Calculations on a neutral hafnium vacancy defect (Vac(Hf)) (site 1 of 2) in Pd3Pt3Hf2 [P63/mmc] (relative to the pure elements, supercell of 32 atoms) with r2SCAN meta-GGA yield a formation energy E_f of 6.37 eV. With r²SCAN+SOC, we obtain for a neutral gold vacancy defect (Vac(Au)) (next to 10 Au and 2 Pt) in Au3Pt [Pmmm] (platinum-rich, 32 atoms/cell) (remark: doubtful: it includes the strain energy of another functional's geometry) a formation energy E_f of 0.86 eV. With r2SCAN meta-GGA, we obtain for neutral interstitial oxygen (O(i)) in ZnLi4N2 [R-3m] (relative to the pure elements, supercell of 28 atoms) a formation energy E_f of -0.75 eV. With vdW-DF3-opt2, we obtain for a neutral platinum vacancy defect (Vac(Pt)) (4-fold site) in Pt2YGe2 [P4/nmm] (relative to the pure elements, supercell of 30 atoms) (remark: doubtful: it includes the strain energy of another functional's geometry) a formation energy E_f of 0.92 eV. Calculations on a neutral Ca vacancy in BaCaPt2Ga2 [P-3m1] (24-atom cell, from the pure elements) with HSE06 hybrid DFT (remark: doubtful: it includes the strain energy of another functional's geometry) yield a formation energy E_f of 2.71 eV. Calculations on a neutral molybdenum vacancy defect (Va(Mo)) (next to 8 V) in Mo3V4 [R-3m] (vanadium-rich, 28 atoms/cell) with DFT-LDA (remark: doubtful: it includes the strain energy of another functional's geometry) yield a formation energy E_f of 3.71 eV. With DFT-LDA, we obtain for neutral interstitial hydrogen (H(i)) in D019 YMg3 (magnesium-rich, 24 atoms/cell) (remark: doubtful: it includes the strain energy of another functional's geometry) a formation energy E_f of -0.79 eV. Calculations on neutral aluminum on the cobalt site (Al(Co)) in Al3AgCo2 [P4/mmm] (relative to the pure elements, supercell of 24 atoms) with HSE06 hybrid DFT (remark: doubtful: it includes the strain energy of another functional's geometry) yield a formation energy E_f of 0.19 eV.